Simulation summary

Formula & Symmetry & Method & E_form [eV per atom] \\
\hline
ordered Cd0.5Zn0.5O & P3m1, trigonal & MACE-MPA-0 (machine-learned potential) & -1.3 \\
WTaCSi & R3m, rhombohedral & PBEsol & -0.2 \\